Calculated properties

| formula | case | method | remark | total electron-impact ionization cross section at 15 eV [Å²] | total electron-impact ionization cross section at 20 eV [Å²] | total electron-impact ionization cross section at 30 eV [Å²] | total electron-impact ionization cross section at 50 eV [Å²] | total electron-impact ionization cross section at 70 eV [Å²] | total electron-impact ionization cross section at 100 eV [Å²] |
|---|---|---|---|---|---|---|---|---|---|
| gaseous ClF | name: chlorine monofluoride | binary-encounter-Bethe (BEB) theory on G0W0 levels//ωB97X-D3(BJ) | not checked against measurements | 0.289 | 1.02 | 2.37 | 3.73 | 4.18 | 4.27 |
| gaseous NHF2 | name: difluoroamine | binary-encounter-Bethe (BEB) theory on G0W0 levels//ωB97X-D3(BJ) | not checked against measurements | 0.118 | 0.647 | 2.01 | 3.56 | 4.23 | 4.55 |
| gaseous GaF2Cl | name: chlorodifluorogallium | binary-encounter-Bethe (BEB) theory on G0W0 levels//ωB97X-D3(BJ) | not checked against measurements | 0.317 | 1.84 | 4.25 | 6.68 | 7.56 | 7.84 |